Relaxed structures from a DFT study of randomly placed Ag atoms on Al sites in Al (Fm-3m); 12.0 per 100 lattice sites

They can include metastable forms, forms that only their symmetry keeps from distorting, and reference structures, such as a clean host or a free molecule. Many lattices were held, and may come from another functional. Learned potentials proposed many of the starting structures, and made any amorphous part.

A periodic cell (25 Ag and 183 Al atoms), relaxed in PBEsol with the lattice free:
208
Lattice="4.1091 -10.1369 10.0526 3.9757 -8.0702 -11.9705 14.0467 6.0167 0.0682" pbc="T T T"
Al 4.006 -8.062 -11.948
Al 5.986 -8.088 -9.98
Ag 8.029 -6.101 -9.935
Al 12.034 -6.098 -9.944
Al 10.026 -4.058 -9.945
Al 18.029 -4.075 -9.896
Al 14.005 -4.05 -9.913
Al 16.021 -2.064 -9.897
Ag 6.012 -10.118 -8.03
Al 4.008 -8.068 -7.969
Al 6.002 -6.06 -7.984
Al 8.001 -4.054 -7.962
Al 10.032 -10.115 -7.923
Al 8.012 -8.103 -7.94
Al 12.034 -8.115 -7.923
Al 10.031 -6.079 -7.942
Al 14.039 -6.079 -7.917
Al 18.06 -6.099 -7.887
Ag 12.018 -4.076 -7.91
Al 16.047 -4.078 -7.887
Al 14.012 -2.048 -7.933
Al 16.03 -0.036 -7.912
Ag 6.025 -8.115 -5.963
Al 4.024 -6.067 -5.971
Al 10.02 -4.071 -5.953
Ag 1.988 -4.032 -5.983
Al 6.013 -4.038 -5.968
Al 8.005 -2.052 -5.962
Ag 6.036 -12.143 -5.933
Al 10.063 -12.143 -5.925
Al 8.024 -10.125 -5.948
Al 12.051 -10.125 -5.923
Al 10.038 -8.099 -5.939
Al 14.052 -8.101 -5.903
Al 18.076 -8.109 -5.88
Al 8.015 -6.065 -5.947
Al 12.032 -6.093 -5.906
Al 16.041 -6.108 -5.915
Al 14.039 -4.076 -5.91
Al 18.072 -4.085 -5.902
Al 16.042 -2.06 -5.914
Al 12.019 -2.05 -5.923
Al 14.033 -0.042 -5.937
Al 4.032 -8.098 -3.978
Al 8.035 -8.106 -3.952
Al 4.018 -4.053 -3.972
Al 6.008 -2.046 -3.968
Al 8.02 -0.043 -3.961
Al 10.067 -14.168 -3.92
Al 12.078 -12.161 -3.902
Al 8.058 -12.143 -3.925
Al 16.102 -12.149 -3.901
Al 14.084 -10.15 -3.9
Al 6.03 -10.131 -3.921
Al 10.05 -10.122 -3.942
Al 18.096 -10.144 -3.874
Al 12.058 -8.11 -3.905
Al 16.082 -8.114 -3.911
Al 20.096 -8.143 -3.869
Ag 6.019 -6.076 -3.94
Al 10.044 -6.092 -3.944
Al 14.058 -6.093 -3.912
Al 18.089 -6.104 -3.886
Al 8.013 -4.063 -3.935
Al 12.047 -4.061 -3.914
Al 16.072 -4.09 -3.906
Al 10.031 -2.067 -3.939
Al 14.036 -2.064 -3.92
Al 12.049 -0.032 -3.933
Al 16.055 -0.05 -3.909
Al 14.035 1.971 -3.915
Al 4.027 -6.07 -1.972
Ag 10.056 -4.117 -1.956
Al 1.996 -4.049 -1.973
Al 3.988 -2.044 -1.993
Ag 7.986 -2.005 -1.99
Al 5.99 0.006 -1.956
Ag 10.07 0.02 -1.963
Al 10.098 -16.183 -1.902
Al 8.075 -14.165 -1.93
Al 12.09 -14.19 -1.891
Ag 16.098 -14.217 -1.913
Al 14.096 -12.179 -1.89
Al 18.079 -12.167 -1.864
Al 6.05 -12.13 -1.921
Al 10.095 -12.145 -1.919
Ag 20.124 -10.163 -1.86
Ag 8.054 -10.126 -1.931
Al 12.086 -10.144 -1.899
Al 16.091 -10.128 -1.9
Al 6.034 -8.109 -1.935
Al 10.066 -8.116 -1.929
Al 14.077 -8.132 -1.899
Al 18.097 -8.129 -1.877
Al 8.03 -6.105 -1.942
Al 12.062 -6.095 -1.916
Ag 16.079 -6.103 -1.881
Ag 6 -4.063 -1.909
Al 14.066 -4.079 -1.906
Al 18.089 -4.094 -1.898
Al 12.032 -2.052 -1.92
Al 16.064 -2.069 -1.911
Al 14.064 -0.043 -1.914
Al 12.03 2.01 -1.947
Al 14.038 4.015 -1.93
Ag 4.05 -8.096 0.027
Al 4.025 -4.053 0.034
Al 8.075 -4.05 0.031
Al 2.027 -2.035 -0.002
Al 6.037 -2.046 0.031
Al 8.049 -0.058 0.018
Al 4.022 -0.027 0.02
Al 6.036 2 0.034
Al 8.086 -16.202 0.09
Ag 10.073 -14.151 0.079
Al 12.102 -12.156 0.101
Al 8.064 -12.149 0.081
Ag 16.122 -12.111 0.115
Al 18.128 -10.153 0.123
Al 6.052 -10.127 0.059
Al 10.081 -10.126 0.088
Al 14.097 -10.141 0.095
Al 8.065 -8.101 0.063
Al 12.08 -8.124 0.087
Al 16.093 -8.132 0.126
Al 20.114 -8.124 0.128
Al 6.065 -6.077 0.06
Al 10.061 -6.104 0.072
Al 14.076 -6.108 0.099
Al 18.116 -6.13 0.117
Al 12.062 -4.075 0.077
Al 16.084 -4.093 0.107
Ag 10.06 -2.058 0.127
Al 14.065 -2.072 0.082
Al 16.077 -0.053 0.092
Al 12.049 -0.05 0.071
Al 10.036 1.998 0.059
Al 14.053 1.981 0.074
Ag 12.038 4.01 0.057
Al 4.055 -6.069 2.04
Al 8.069 -6.087 2.049
Al 2.025 -4.064 2.007
Al 6.063 -4.048 2.044
Al 4.04 -2.055 2.022
Al 6.059 -0.042 2.03
Al 8.094 -14.19 2.084
Al 10.103 -12.163 2.078
Al 14.123 -12.19 2.093
Al 6.093 -12.135 2.057
Al 12.106 -10.158 2.083
Al 8.085 -10.133 2.08
Al 16.124 -10.145 2.135
Al 6.067 -8.108 2.057
Al 10.086 -8.119 2.084
Al 14.11 -8.124 2.099
Al 18.12 -8.145 2.108
Al 12.078 -6.105 2.086
Al 16.112 -6.114 2.126
Al 10.085 -4.08 2.098
Al 14.083 -4.086 2.078
Al 18.112 -4.106 2.106
Al 8.058 -2.053 2.062
Al 12.085 -2.062 2.087
Al 16.087 -2.076 2.103
Al 10.051 -0.027 2.075
Al 14.077 -0.038 2.082
Al 12.042 1.979 2.069
Al 6.077 -6.091 4.041
Al 4.056 -4.063 4.036
Al 8.103 -12.164 4.066
Ag 14.118 -10.161 4.094
Al 6.081 -10.118 4.051
Al 10.094 -10.149 4.081
Al 4.065 -8.098 4.055
Al 8.083 -8.127 4.07
Al 12.111 -8.129 4.102
Al 16.114 -8.13 4.13
Al 10.099 -6.11 4.092
Al 14.113 -6.09 4.103
Al 18.126 -6.122 4.115
Al 8.075 -4.079 4.061
Al 12.094 -4.092 4.09
Al 16.111 -4.092 4.089
Al 10.086 -2.062 4.093
Al 14.104 -2.065 4.102
Al 16.106 -0.074 4.096
Al 12.078 -0.05 4.076
Al 4.091 -6.083 6.035
Al 6.104 -12.155 6.065
Al 8.1 -10.171 6.074
Ag 10.098 -8.17 6.081
Al 6.085 -8.12 6.051
Al 14.134 -8.135 6.103
Al 8.076 -6.1 6.063
Ag 12.119 -6.109 6.074
Al 16.145 -6.143 6.092
Al 10.088 -4.08 6.074
Ag 14.15 -4.062 6.102
Ag 18.137 -4.108 6.11
Al 12.095 -2.054 6.071
Al 16.126 -2.066 6.095
Al 4.095 -8.106 8.044
Al 6.097 -10.129 8.078
Al 8.101 -8.121 8.07
Al 12.136 -8.134 8.073
Al 10.103 -6.113 8.064
Al 14.139 -6.087 8.083
Al 16.145 -4.103 8.107

A periodic cell (25 Ag and 183 Al atoms), relaxed in PBEsol with the lattice free:
208
Lattice="4.0311 -7.9995 -12.0482 -12.0477 4.0626 -8.0588 8.0253 12.0726 -4.0774" pbc="T T T"
Al 0.002 6.13 -22.181
Al -2.002 4.103 -22.143
Al -6.011 -1.927 -20.107
Al -4.003 0.086 -20.126
Al -2.015 2.075 -20.14
Al -4.004 4.107 -20.142
Al 0.015 4.102 -20.146
Al -1.99 6.091 -20.148
Al 2.006 6.106 -20.15
Al 6.008 6.108 -20.146
Al 0.019 8.116 -20.147
Ag -0.037 2.076 -18.169
Al 2.017 8.114 -18.153
Al 0 10.13 -18.155
Al -5.992 -3.957 -18.085
Al -8.011 -1.948 -18.109
Al -4.021 -1.942 -18.113
Al -6.005 0.068 -18.116
Al -2.01 0.065 -18.099
Al -4.024 2.075 -18.117
Al 4.032 2.063 -18.12
Al -2.007 4.094 -18.12
Al 1.982 4.051 -18.108
Al 6.041 4.088 -18.135
Al -4.015 6.119 -18.137
Al -0.003 6.109 -18.138
Ag 3.998 6.083 -18.113
Al -2.018 8.123 -18.145
Al 0.008 -3.958 -16.078
Al -3.996 -3.95 -16.07
Al -6.014 -1.96 -16.101
Al 2.012 -1.969 -16.114
Al -1.996 -1.938 -16.109
Al -8.003 0.052 -16.116
Al -4 0.063 -16.1
Al 0.04 0.084 -16.136
Al 4.023 0.058 -16.097
Al -6.015 2.074 -16.109
Al -2.006 2.065 -16.116
Ag 2.073 2.065 -16.081
Al 6.055 2.067 -16.127
Al -4.019 4.085 -16.119
Ag -0.006 4.126 -16.101
Al 4.035 4.084 -16.107
Al 8.033 4.077 -16.131
Al -6.004 6.107 -16.113
Al -2.009 6.109 -16.119
Al 2.018 6.103 -16.136
Al 6.037 6.105 -16.12
Al -4.022 8.114 -16.125
Al 0.012 8.114 -16.146
Al 4.039 8.114 -16.137
Al -2.001 10.115 -16.142
Al 2.023 10.112 -16.143
Al 0.019 -5.998 -14.05
Al -1.992 -3.967 -14.081
Al 2.024 -3.991 -14.077
Al -4.011 -1.948 -14.078
Ag 0.004 -1.933 -14.091
Ag 4.027 -1.949 -14.093
Al 6.029 0.047 -14.081
Al -10.001 0.074 -14.086
Al -6.013 0.062 -14.092
Al -1.993 0.082 -14.097
Al 2.01 0.051 -14.083
Al -8.021 2.076 -14.089
Al -4.011 2.07 -14.115
Al 0.002 2.077 -14.139
Al 4.058 2.083 -14.092
Al 8.04 2.062 -14.107
Al -6.017 4.083 -14.098
Al -2.005 4.069 -14.098
Al 2.006 4.086 -14.121
Al 6.021 4.072 -14.119
Ag 10.009 4.088 -14.08
Al -4.017 6.095 -14.118
Al 0.002 6.09 -14.103
Al 4.011 6.083 -14.116
Al 8.03 6.089 -14.108
Al -6.029 8.102 -14.112
Al -2.02 8.107 -14.119
Ag 2.008 8.09 -14.132
Al 6.037 8.103 -14.131
Al -4.017 10.124 -14.124
Al -0.001 10.11 -14.128
Al 4.016 10.086 -14.122
Al -2.009 12.123 -14.128
Al 0.014 -3.974 -12.068
Al 4.029 -3.972 -12.066
Al -2.008 -1.959 -12.072
Al 6.038 -1.971 -12.066
Al -8.002 0.046 -12.064
Al -3.996 0.042 -12.076
Al 4.016 0.044 -12.083
Al 0.013 0.061 -12.088
Ag 2.033 2.049 -12.115
Al 6.053 2.041 -12.087
Al -10.016 2.052 -12.077
Al -6.024 2.055 -12.09
Al -2.012 2.059 -12.093
Al 0.01 4.047 -12.102
Al 8.029 4.045 -12.099
Al -8.012 4.07 -12.098
Al -4.012 4.08 -12.081
Al 4.003 4.079 -12.09
Al -6.022 6.08 -12.09
Al -2 6.074 -12.105
Al 1.994 6.074 -12.081
Ag 6.007 6.062 -12.107
Al 10.053 6.089 -12.105
Al -4.022 8.1 -12.106
Al -0.009 8.103 -12.099
Al 4.013 8.087 -12.101
Ag 8.069 8.102 -12.118
Al -6.018 10.103 -12.102
Al -2.012 10.104 -12.12
Al 2.004 10.12 -12.116
Al -4.033 12.11 -12.103
Al 0.016 12.1 -12.116
Al -2.027 14.095 -12.132
Al 2.016 -5.975 -12.046
Al 2.017 -1.979 -12.049
Al 2.025 -3.973 -10.058
Al 0.009 -1.972 -10.05
Al 4.034 -1.974 -10.053
Al -2.003 0.037 -10.06
Al 2.011 0.045 -10.077
Al 6.034 0.035 -10.072
Al -6.025 0.059 -10.059
Ag -4.042 2.042 -10.074
Ag -0.007 2.025 -10.073
Al -8.044 2.054 -10.081
Al 4.034 2.05 -10.076
Al 1.998 4.037 -10.073
Al -10.041 4.053 -10.09
Al -6.026 4.061 -10.071
Al -1.998 4.055 -10.085
Al 6.025 4.054 -10.071
Al -8.029 6.074 -10.066
Al -4.033 6.084 -10.075
Ag -0.025 6.071 -10.112
Al 4.034 6.078 -10.072
Al 8.029 6.066 -10.11
Al -6.035 8.085 -10.08
Al -2.035 8.088 -10.095
Ag 2.038 8.101 -10.089
Al 6.043 8.083 -10.101
Al -8.03 10.091 -10.106
Al -4.03 10.102 -10.11
Al 0.002 10.095 -10.105
Al 4.03 10.077 -10.114
Al -2.012 12.109 -10.098
Al 2.001 12.116 -10.095
Al -0.021 14.109 -10.109
Ag 4.01 0.049 -8.055
Al -6.03 2.038 -8.05
Al 2.005 2.045 -8.066
Al -1.994 2.053 -8.069
Ag -8.015 4.035 -8.064
Al -4.009 4.06 -8.075
Al 4.025 4.058 -8.087
Al -2.01 6.04 -8.091
Al -6.009 6.068 -8.053
Al 1.99 6.058 -8.088
Al 6.024 6.075 -8.067
Ag 8.07 8.048 -8.119
Al -4.025 8.078 -8.08
Al -0.005 8.086 -8.095
Al 4.022 8.068 -8.078
Al -2.016 10.073 -8.082
Al 2.001 10.09 -8.087
Ag 6.001 10.118 -8.119
Al -0.015 12.075 -8.078
Al 3.999 12.098 -8.101
Al -1.995 -1.957 -8.041
Al 2.017 -1.974 -8.045
Al -4.014 0.014 -8.044
Al -0.003 0.046 -8.044
Ag 0.001 4.053 -8.005
Al -1.99 0.035 -6.061
Al 4.024 2.038 -6.05
Al -2.008 4.039 -6.051
Al 2.026 4.022 -6.053
Al -4.033 6.047 -6.068
Al 4.008 6.044 -6.077
Al 0.015 6.056 -6.05
Ag -1.987 8.004 -6.098
Al 2.001 8.056 -6.068
Al 8.008 10.037 -6.109
Al 4.025 10.072 -6.08
Al 6.016 12.092 -6.1
Al 0.008 -1.979 -6.031
Al 2 0.014 -6.035
Ag -4.009 2.043 -6.035
Al 0.014 2.014 -6.029
Al -6.029 4.046 -6.041
Ag 6.013 8.05 -6.025
Al 2.012 6.055 -4.063
Al 6.029 10.075 -4.055
Al -0.005 0.019 -4.026
Al -2.013 2.049 -4.018
Ag 2.02 2.025 -4.024
Al -0.008 4.04 -4.025
Al 4.028 4.042 -4.04
Al 4.009 8.052 -4.048
Al 0.007 2.004 -2.007
Al 2.013 4.013 -2.017
Ag 0.013 -0.012 -0.033

A periodic cell (25 Ag and 183 Al atoms), relaxed in PBEsol with the lattice free:
208
Lattice="0.0022 8.0829 12.14 -0.0063 -12.151 8.111 15.8938 0.0072 -0.002" pbc="T T T"
Al 3.994 0.009 0.026
Al 7.953 0.006 0
Al 11.9 -0.001 0.012
Al 3.968 -2.022 2.035
Ag 7.931 -1.992 2.026
Ag 11.945 -2.023 2.032
Al 15.888 -2.006 2.003
Al 1.98 -0.017 2.043
Al 5.967 -0.001 2.037
Al 9.939 0.018 2.035
Al 13.904 0.013 2.034
Al 5.974 -6.06 4.046
Ag 0.023 -4.017 3.994
Al 7.952 -4.032 4.034
Al 11.902 -4.031 4.044
Al 9.924 -2.015 4.03
Al 3.982 0.004 4.049
Al 7.955 0.01 4.048
Al 11.906 0.003 4.046
Al 15.892 0.029 4.042
Al 1.999 2.026 4.04
Al 5.96 2.022 4.043
Al 9.926 2.026 4.037
Al 13.909 2.031 4.037
Al 1.978 -6.073 4.053
Al 9.909 -6.073 4.065
Al 3.98 -4.044 4.055
Al 1.989 -2.027 4.053
Al 5.966 -2.024 4.058
Al 13.903 -2.011 4.055
Al 13.94 -4.076 6.034
Al 1.968 -8.092 6.074
Al 5.982 -8.09 6.09
Al 9.919 -8.092 6.097
Al 13.903 -8.073 6.077
Ag 0.042 -6.073 6.082
Al 3.981 -6.085 6.098
Al 7.935 -6.067 6.071
Al 11.9 -6.068 6.067
Al 1.985 -4.055 6.069
Al 5.958 -4.05 6.073
Al 9.933 -4.045 6.073
Al 3.988 -2.021 6.074
Al 7.963 -2.013 6.067
Al 11.912 -2.031 6.063
Ag 15.885 -1.978 6.092
Al 1.997 0.002 6.075
Al 5.959 0.003 6.083
Al 9.926 -0.001 6.063
Al 13.903 0.015 6.071
Al 0.006 2.034 6.06
Al 3.982 2.042 6.062
Al 7.941 2.025 6.07
Al 11.912 2.028 6.064
Al 1.99 4.03 6.101
Al 5.967 4.048 6.072
Al 13.925 4.047 6.075
Al 1.988 -10.096 8.102
Al 5.948 -10.121 8.113
Al 9.917 -10.121 8.12
Al 13.896 -10.132 8.112
Al 3.973 -8.098 8.11
Al 7.941 -8.1 8.133
Al 11.91 -8.092 8.108
Ag 15.859 -8.136 8.104
Al 1.98 -6.1 8.108
Al 5.967 -6.087 8.137
Al 9.917 -6.078 8.107
Al 13.932 -6.08 8.102
Al 0 -4.07 8.13
Al 3.965 -4.083 8.112
Al 11.935 -4.064 8.076
Ag 7.938 -4.025 8.099
Al 1.974 -2.047 8.086
Al 5.963 -2.027 8.104
Al 9.933 -2.029 8.082
Al 13.91 -2.046 8.079
Al 0 -0.002 8.107
Al 3.975 -0.009 8.095
Al 7.936 0.003 8.094
Ag 11.931 -0.02 8.113
Ag 1.988 1.978 8.077
Al 5.968 2.014 8.094
Al 9.925 2.016 8.098
Al 13.903 2.026 8.082
Al 0.004 4.036 8.097
Al 7.951 4.039 8.09
Al 11.918 4.037 8.098
Ag 3.992 4.069 8.11
Al 0.002 -10.114 10.133
Al 3.962 -10.129 10.125
Al 7.942 -10.128 10.139
Al 11.92 -10.115 10.134
Ag 2.005 -8.128 10.143
Ag 5.941 -8.126 10.143
Al 9.927 -8.116 10.131
Al 13.898 -8.098 10.135
Al 0.021 -6.12 10.145
Al 3.966 -6.088 10.123
Ag 11.918 -6.059 10.127
Al 1.964 -4.062 10.119
Al 5.976 -4.051 10.134
Al 9.934 -4.051 10.111
Al 13.919 -4.062 10.115
Ag 3.962 -2.033 10.119
Al 7.948 -2.008 10.123
Al 11.912 -2.038 10.108
Al 15.888 -2.025 10.128
Al 1.983 -0.004 10.107
Al 5.967 -0.001 10.12
Al 9.921 -0.015 10.114
Al 13.892 -0.007 10.102
Al 3.983 2.02 10.103
Al 7.946 2.018 10.123
Al 11.899 2.015 10.133
Ag 15.864 2.011 10.133
Al 1.991 4.021 10.098
Al 5.973 4.023 10.121
Al 9.929 4.043 10.119
Al 13.899 4.043 10.115
Al 3.985 6.077 10.108
Al 7.953 6.061 10.113
Al 11.905 6.077 10.104
Al 15.891 6.068 10.095
Ag 7.975 -6.076 10.156
Al 7.949 -8.113 12.15
Al 11.902 -8.101 12.149
Al 5.966 -6.103 12.139
Al 13.91 -6.105 12.144
Al 0 -4.064 12.144
Al 3.993 -4.063 12.135
Al 11.909 -4.07 12.138
Ag 9.917 -2.052 12.135
Ag 13.899 -2.015 12.135
Al -0.003 -0.013 12.135
Al 3.975 0.006 12.129
Al 1.997 2.023 12.136
Al 9.917 2.016 12.141
Al 3.984 4.047 12.14
Al 15.892 4.047 12.133
Al 1.984 6.04 12.133
Al 5.969 6.064 12.135
Al 13.909 6.074 12.128
Al 0.008 -8.11 12.163
Al 3.967 -8.106 12.159
Ag 2.008 -6.068 12.183
Al 9.919 -6.097 12.164
Al 7.939 -4.057 12.15
Al 1.993 -2.023 12.158
Al 5.96 -2.021 12.151
Al 7.935 -0.006 12.153
Al 11.908 0.008 12.151
Al 5.96 2.017 12.154
Al 13.895 2.038 12.154
Al 7.954 4.043 12.164
Al 11.907 4.046 12.164
Al 9.936 6.066 12.167
Ag 1.948 -0.006 14.147
Al 9.921 -8.101 14.18
Al 0.003 -6.086 14.188
Al 3.978 -6.1 14.189
Al 7.939 -6.078 14.186
Al 11.921 -6.091 14.191
Al 1.997 -4.053 14.172
Al 5.963 -4.061 14.167
Al 9.924 -4.069 14.164
Al 13.891 -4.072 14.167
Al 3.966 -2.021 14.187
Al 7.943 -2.033 14.189
Al 11.913 -2.026 14.18
Al 15.881 -2.048 14.191
Al 5.958 -0.023 14.18
Al 9.938 -0.022 14.171
Al 13.899 -0.023 14.165
Al 3.976 2.011 14.182
Al 7.929 1.991 14.178
Al 11.91 1.999 14.166
Al 15.886 2.005 14.169
Al 1.992 4.028 14.17
Al 5.951 4.041 14.167
Ag 9.921 3.971 14.184
Al 13.919 4.045 14.172
Al 1.978 -6.087 16.215
Al 5.971 -6.072 16.214
Al 9.92 -6.085 16.204
Al 13.904 -6.087 16.215
Al -0.002 -4.066 16.194
Al 3.971 -4.051 16.196
Al 7.941 -4.062 16.211
Ag 11.904 -4.04 16.179
Al 1.983 -2.011 16.211
Al 5.947 -2.047 16.201
Al 9.915 -2.04 16.211
Al 13.918 -2.038 16.212
Ag 3.988 -0.006 16.232
Al 7.951 -0.008 16.196
Al 11.899 -0.014 16.191
Al 15.87 -0.002 16.188
Ag 13.855 1.995 16.159
Ag 1.997 -4.057 18.221
Al 5.972 -4.065 18.218
Al 9.917 -4.079 18.241
Al 13.894 -4.066 18.234
Al 3.981 -2.032 18.238
Al 7.942 -2.041 18.229
Al 11.918 -2.031 18.225
Al 15.886 -2.038 18.21
Al 15.888 -4.059 20.242
